At the r²SCAN+U level, LiHf2VF11 (space group C2/m) shows a Hf 5d electron count per atom (filled states) of 1.4, a hafnium 5d band centre (filled states only, valence band top at zero) of -7.76 eV, a V 3d electron count per atom (filled states) of 3.4, a vanadium 3d band centre (filled states only, valence band top at zero) of -0.66 eV, a F 2p electron count per atom (filled states) of 5.6 and a fluorine 2p band centre (filled states only, valence band top at zero) of -6.63 eV.
At the r2SCAN meta-GGA level, Sr2Cu4GaSn3 (space group P-4m2) shows a Cu 3d electron count per atom (filled states) of 9.7, a centroid of the occupied Cu 3d PDOS (EF = 0) of -3.18 eV, a Ga 4s electron count per atom (filled states) of 1.5, a centroid of the occupied Ga 4s PDOS (EF = 0) of -5.93 eV, a Ga 4p electron count per atom (filled states) of 2.5 and a centroid of the occupied Ga 4p PDOS (EF = 0) of -2.67 eV.